L12 LaTl3 [Pm-3m]
functional: r²SCAN
electron-phonon resistivity at 300 K: 22.0 μΩ·cm